Simulation summary

RPBE run on H segregated interstitially to the Σ9 (114)[11̄0] STGB in bcc Mo, 36-site bicrystal (narrowest width 4.5 Å, GBs 14 Å apart) with one H per 0.21 nm² of GB, stretched normal to the GB plane at 0 K with the lateral cell vectors frozen (remark: not checked against measurements; too small to tell from the scatter between runs) finished: relative difference in ideal tensile strength (segregated minus clean boundary) = 2.4 %